First-principles data

crystal; theory; remark; formation energy relative to CH4(g) and H2(g) [eV]
CCHC adsorbed on Ru(10-15); r²SCAN+rVV10//rev-vdW-DF2; the same calculation in rev-vdW-DF2 missed its lab check; 3.36